Simulation summary

Calculations on HfZrN2 (space group P4/mmm) (wavelength: 633, thickness: 10) with r2SCAN, for the best-conducting or the mean polarisation yield an energy of the lowest plasmon for the best-conducting or the mean polarisation of 3.40 eV.